Simulation summary

We ran DD-RSH-CAM on C5H10N10O2 in P-1 (at 1 GPa) and found that its calculated E_gap is 7.02 eV.